The reaction C7H18NO2Si* + H* → C3H9N + C4H10O2Si* at a full inhibitor layer of (3-aminopropyl)triethoxysilane (bound by APTES + H* → SiC7H18NO2* + C2H6O; 1.4 per nm²) on amorphous SiO2 with 4.1 OH per nm² (1.45 nm² cell) was studied in r2SCAN+rVV10 (remark: one patch of a glass that a learned potential made; the saddle covers only part of the step; the slab has a lower form), where its d_TS(H–C) of the bond formed in the reaction equals 1.27 Å, its d_TS(Si–C) of the bond cleaved in the reaction equals 2.03 Å, its d_TS(O–H) of the bond cleaved in the reaction equals 1.51 Å, its lower bound for the imaginary normal-mode frequency of the first-order saddle point equals 669 cm⁻¹ and its ΔZPE‡ equals -0.18 eV.